{"formula": "the reaction CH3CH(CH2)NC(CH3)NCH(CH3)CH3* → CH3CH(CH3)NC(CH3)NC(CH2)CH3* + H* on Co/Si-terminated CoSi(100)", "xc": "RPBE//rev-vdW-DF2", "remark": "not checked against measurements", "reaction energy with each species adsorbed separately [eV]": 0.04}
{"formula": "the reaction SiCl3CH3* → SiCl2CH3* + Cl* on W(110)", "xc": "r²SCAN+rVV10//rev-vdW-DF2", "remark": "not checked against measurements", "reaction energy with each species adsorbed separately [eV]": -2.62}
{"formula": "the reaction SiH2OC(CH3)(CHC(CH3)(O))* → acac* + SiH2* on Si-terminated CoSi2(111)", "case": "acac: acetylacetonate", "xc": "RPBE//rev-vdW-DF2", "remark": "not checked against measurements", "reaction energy with each species adsorbed separately [eV]": -0.14}
{"formula": "SiCl3N(CH3)2(a) → SiCl2N(CH3)2(a) + Cl(a) on the Si-terminated (110) face of Mo3Si", "xc": "RPBE//rev-vdW-DF2", "remark": "not checked against measurements; an adsorbed state has a lower form, perhaps behind a barrier", "reaction energy with each species adsorbed separately [eV]": -0.85}
{"formula": "amorphous MoO3 with 4.1 OH/nm² (model of the native oxide on Mo)", "case": "reaction O-H* + MoOF4 → O-MoF4(OH)*, 1.46 nm² cell", "xc": "optB88-vdW//r²SCAN+rVV10", "remark": "not checked against measurements; one patch of a glass that a learned potential made", "reaction energy with the products still adsorbed, referenced to the separated reactants [eV]": -0.24}
{"formula": "dissociation of adsorbed CH2CCH2 into adsorbed CH2C and CH2 on the Si-terminated (112) surface of tetragonal WSi2", "xc": "RPBE//rev-vdW-DF2", "remark": "not checked against measurements; the surface itself rearranges", "reaction energy with each species adsorbed separately [eV]": 0.15}
{"formula": "cyclo[C(CH2CH3)CH2CH2CH2CH2CH2]* → cyclo[C(CH2CH3)CH2CH2CH2CH2CH]* + H* on Mo(111)", "xc": "RPBE//rev-vdW-DF2", "remark": "not checked against measurements", "reaction energy with each species adsorbed separately [eV]": -0.29}
{"formula": "F-terminated α-Al2O3(0001) (15.3 F/nm²)", "case": "ligand transfer F* + Si(CH3)3(NMe2) → NMe2* + SiF(CH3)3, which hands NMe2 to a top Al atom (originally bonded to 3 O and 3 F), 1.37 nm² cell", "xc": "RPBE//r²SCAN+rVV10", "remark": "not checked against measurements; a surface atom is also pulled from its site; the product has a lower form", "net reaction energy including product desorption, relative to the separated reactants [eV]": 1.55, "desorption energy of the volatile product [eV]": -0.14}
{"formula": "borosilicate glass with four B to 15 Si (modelled as Si30B8O72)", "case": "reaction B-O + NH3 → B-NH2 + H-O of one molecule with one B-O bond, lowest found in a search over such bonds", "xc": "r²SCAN+rVV10", "remark": "this method missed its lab check on reaction energies; the glass is a bond-switching model", "reaction energy ΔE referenced to the isolated molecule and the bare glass, negative if favorable [eV]": -0.67}
{"formula": "reaction Ru(dmbd)(CO)2* → Ru(dmbd)(CO)* + CO* on Ru(0001)", "case": "dmbd: 2,3-dimethylbutadiene", "xc": "optB88-vdW//rev-vdW-DF2", "remark": "this method puts whole depositions too far uphill", "reaction energy with each species adsorbed separately [eV]": -0.12}
{"formula": "surface dissociation step CH3CH2CH* + * → CH3CH2C* + H* on N/Ti-terminated TiN(100)", "xc": "rev-vdW-DF2", "remark": "not checked against measurements", "reaction energy with each species adsorbed separately [eV]": 0.79}
{"formula": "reaction MeCpH* → (MeCp)* + H* on Rh(111)", "case": "MeCpH: 1-methylcyclopentadiene", "xc": "rev-vdW-DF2", "remark": "not checked against measurements", "reaction energy with each species adsorbed separately [eV]": -0.57}
{"formula": "otherwise clean GaN(10-10) surface", "case": "reaction In(CH3)3(g) + NH2* → NH(In(CH3)2)* + CH4(g) (exchange with a surface group; the two bonds swap partners) at a surface Ga atom, a neighbouring N bears H, 1.32 nm² cell", "xc": "RPBE//r²SCAN+rVV10", "remark": "not checked against measurements; other bonds change too", "overall reaction energy, from separated reactants to separated products [eV]": -1.37, "reaction energy ΔE, separated reactants → adsorbed products (before desorption) [eV]": -1.30, "desorption energy of the gas-phase product [eV]": -0.08}
{"formula": "the reaction SiBr3Cl* → SiBr3* + Cl* on Si-terminated C49-TiSi2(021) (axes a < c < b)", "xc": "rev-vdW-DF2", "remark": "not checked against measurements", "reaction energy with each species adsorbed separately [eV]": -1.27}
{"formula": "reaction Hdmap* → dmap* + H* on Si-terminated NiSi2(111)", "case": "Hdmap: 1-dimethylamino-2-propanol, dmap: 1-dimethylamino-2-propoxide", "xc": "r²SCAN+rVV10//rev-vdW-DF2", "remark": "not checked against measurements", "reaction energy with each species adsorbed separately [eV]": -1.30}
{"formula": "reaction Ni(CH2CHCH2)(Cp)* → Ni(cyclo[CCHCHCHCH])(CH2CHCH2)* + H* on Al/Ni-terminated NiAl(110) precovered with 0.6 Ni(Cp) per nm²", "case": "1.64 nm² cell", "xc": "RPBE//rev-vdW-DF2", "remark": "this method puts whole depositions too far uphill", "reaction energy with each species adsorbed separately [eV]": 0.09}